hybrid DFT (HSE06) run on tetragonal TaNbCu3Al3 [P4mm], +1.5% biaxial strain in the (001) plane finished: minimum optical phonon frequency ω_min at the Γ point (imaginary modes negative) = 110.5 1/cm
hybrid DFT (HSE06) run on tetragonal germanium disulphide (GeS2) [I-42d], +2.4% biaxial strain in the (110) plane, other dimensions held finished: theoretical electronic band gap = 3.80 eV; vs observed: unstrained GeS2 (phase not stated): band gap = 3.4 eV